Computed values

Within r2SCAN on r2SCAN+rVV10 geometries, an N atom (in Cl3H3MoN2; bonded to 2 H and N; donating an H bond to O) of the adsorbed product of the step O-MoCl4* + N2H4 → O-MoCl3(NHNH2)* + HCl (earlier: MoCl5 binds at O-H and loses Cl as HCl) on α-cristobalite SiO2(101) with 4.9 single silanols per nm² (coverage 0.61 per nm²) (remark: the product may have lower forms) is found to have a ground-state Bader charge of N of -0.74 e, a Bader charge of N with the core hole (hole charge included) of -0.94 e, an on-site spin magnetic moment μ$_s$ of N (ground state, no core hole) of -0.12 μB, an on-site spin magnetic moment μ$_s$ of N (XPS final state, with core hole) of 0.00 μB and an increase in the adsorbate's Bader electron population with the core hole (an overestimate of the charge transfer) of 0.16.
P on Si's site next to a vacancy of N in β-Si3N4 in P63/m (charge 0, on the N site with 3 Si at 1.73 to 1.74 Å) was studied in r²SCAN (remark: the vacancy's electrons may be shared out unevenly), where its average Bader charge of 3 N atoms 2.2 Å from the defect center equals -2.24 e, its Bader charge of one Si atom 2.2 Å from the defect center (lower value of the 2 types at that distance) equals 2.23 e, its Bader charge of one Si atom 2.2 Å from the defect center (higher value of the 2 types at that distance) equals 2.32 e, its net atomic charge from Bader analysis for one N atom 2.7 Å from the center of the defect equals -2.28 e, its average Bader charge of 2 N atoms 2.9 Å from the defect center equals -2.29 e and its net atomic charge from Bader analysis for one Si atom 3.0 Å from the center of the defect equals 3.07 e.
Within r2SCAN on r2SCAN+rVV10 geometries, an N atom (bonded to N and O) of gaseous nitrous oxide (N2O) (isolated molecular species) is found to have a ground-state Bader charge of N of -0.03 e and a Bader charge of N with the core hole (hole charge included) of -0.32 e.
Within r2SCAN on r2SCAN+rVV10 geometries, an N atom (in C10H31N5Ta, which has no bond to the surface; bonded to 2 C and Ta; N-C 1.45 Å, N-Ta 1.99 Å; one of 3 alike) of reacted Ta(NMe2)5 (turned into C10H31N5Ta (with H from the slab, with no bond to the surface)) on H/Ru(0001) (1 ML, fcc hollow) (adsorbed at an areal density of 0.99/nm²) (remark: other products may be lower; the hole is probably overscreened in this small cell; a charge-transfer final state, so the main line may lie higher) is found to have a Bader charge of N with the core hole (hole charge included) of -1.19 e and an increase in the adsorbate's Bader electron population with the core hole (an overestimate of the charge transfer) of 0.84.
An N atom (in C8H22MoN4; bonded to 2 C and Mo, and to W of the surface; N-C 1.44 to 1.46 Å, N-Mo 2.29 Å, N-surface W 2.14 Å; one of 2 alike) of reacted Mo(NMe2)4 (split into C8H22MoN4 (on W) and 2 × H (on W)) on pristine tungsten (110) substrate (adsorbed at an areal density of 0.88/nm²) was studied in r2SCAN on r2SCAN+rVV10 geometries (remark: other products may be lower), where its ground-state Bader charge of N equals -1.21 e, its Bader charge of N with the core hole (hole charge included) equals -1.21 e and its increase in the adsorbate's Bader electron population with the core hole (an overestimate of the charge transfer) equals 0.88.
Within r2SCAN on r2SCAN+rVV10 geometries, an N atom (bonded to 2 C, and to Hf of the surface) of intact adsorbed pyridine on clean monoclinic HfO$_2$(001) slab (adsorbed at an areal density of 0.95/nm²) (remark: the surface is metastable, as it has a lower form; a bond of the surface opens) is found to have a ground-state Bader charge of N of -1.41 e, a Bader charge of N with the core hole (hole charge included) of -1.24 e and an increase in the adsorbate's Bader electron population with the core hole (an overestimate of the charge transfer) of 0.20.
Within r²SCAN, Zn on Al's site next to interstitial H in wurtzite AlN in P63mc (charge 0, atom: N with 1 H at 1.02 Å and 3 Al at 1.89 Å, 1.0 Å from the defect) is found to have a ground-state Bader charge of N of -1.98 e and a change in N Bader charge relative to the perfect crystal of 0.43 e.
Within r2SCAN on r2SCAN+rVV10 geometries, an N atom (in C4H13N2OZr; bonded to 2 C and Zr, and to Zr of the surface) of the adsorbed product of the step O-Zr(NMe2)3* + H2O → O-Zr(NMe2)2(OH)* + HNMe2 (earlier: Zr(NMe2)4 binds at O-H and loses NMe2 as HNMe2) on ($\bar{1}$11)-oriented monoclinic ZrO$_2$ after surface hydroxylation (4.5 × 10¹⁴ OH/cm² in bridging sites) (adsorbed at an areal density of 0.75/nm²) (remark: the product may have lower forms) is found to have a ground-state Bader charge of N of -1.31 e, a Bader charge of N with the core hole (hole charge included) of -1.22 e and an increase in the adsorbate's Bader electron population with the core hole (an overestimate of the charge transfer) of 0.22.